1. Ga2S2Te (I41md), +1.2% biaxial strain in the (001) plane: r²SCAN+D3(BJ) V/N 25.8 Å3/atom